DFT results

KF [Fm-3m] | DFT (PBEsol) (remark: doubtful) | harmonic average of the effective mass of holes over crystal directions 2.660 m₀
CsKS [F-43m], (110) surface, 10.9 Å film | RPBE | conduction band minimum below the vacuum level 0.50 eV
Al2GaInSc2N6 [Amm2, no. 38] | DFT (PBE) | volume 10.6 Å³/atom
BaSrTiSnO6 [Pmmm] | DFT (PBEsol) | average distance between Sn and its 6 nearest neighbours 2.046 angstrom
TaSi3C2Ge2 [Cm, no. 8], antimony-on-silicon substitution (site 1 of 3), 1 in 9 | DFT (PBEsol) | average DOS within approximately ±0.4 eV of the Fermi level 0.209 states/eV per atom
In2O3 (diindium trioxide) [C2/m, no. 12] | DFT (PBEsol) | a 13.62 angstrom | cell length b 3.312 angstrom | c-axis lattice parameter 8.317 angstrom | density ρ 7.527 g/cc | mean nearest-neighbor separation 2.136 angstrom | β (conventional cell) 101.6 deg [measured: In2O3 (cubic, Ia-3): density 7.18 g/cm³ (298 K)]
FeMnVTi [P4mm, no. 99], (110) slab, 6.1 Å film | DFT (PBE) (remark: doubtful) | calculated band-gap energy 0.00 eV
Al5P3As2 [Imm2, no. 44] | r2SCAN meta-GGA | calculated band-gap energy 1.65 eV
coesite (SiO2) [C2/c], Al substituting for Si (site 2 of 2), 1 in 8 | SevenNet-0 (machine-learned potential) | ΔE_sub 2.05 eV
ZnHg3Se2Te2 [P1, no. 1], neutral antisite tellurium on the zinc sublattice, 32-atom cell, from the pure elements | DFT (PBEsol) | ΔEf 2.02 eV
BaSnF4 (barium tin tetrafluoride) [P4/nmm, no. 129], sheet, 2 layers | RPBE+D3 | conduction band minimum below the vacuum level 2.00 eV
SnSi3 [R3m], (11-20) surface, 6.1 Å film, hydrogen-capped | HSE06@PBE | calculated band-gap energy 2.07 eV